| crystal | space group | system | experiment | functional | result |
|---|---|---|---|---|---|
| WRuO4 | Cmmm | (100) surface, 13.5 Å film | - | PET-MAD-S 1.6 (machine-learned potential) | surface energy per unit area 1.51 J m-2 |
| beta-Si3N4 | P63/m | (0001) surface, 5.8 Å film | Si3N4 (amorphous): electron affinity 2 eV | RPBE | CBM depth below vacuum 3.67 eV |